Simulation summary

HSE06@PBE predicts that the K2PtC2(11-20) surface [P-3m1] (5.1 Å slab) has a conduction band minimum below the vacuum level of 0.62 eV.
vdW-DF-cx predicts that chlorine replacing selenium (Cl_{Se}) (next to 3 Nb) in MoNbSe4 [P-6m2] (doped with 6.25% chlorine) has a density of electronic states g(E) within roughly 0.4 eV on either side of the Fermi level of 0.300 states/eV per atom.